Simulation summary

At the DFT-r2SCAN level, the vanadium zinc carbide V<sub>6</sub>Zn<sub>2</sub>C (P-62m, No. 189) shows an orbital-resolved DOS at E<sub>F</sub> for V 3d (eV⁻¹ per V atom) of 1.06, an orbital-resolved DOS at E<sub>F</sub> for Zn 3d (eV⁻¹ per Zn atom) of 0.038 and an orbital-resolved DOS at E<sub>F</sub> for C 2p (eV⁻¹ per C atom) of 0.12.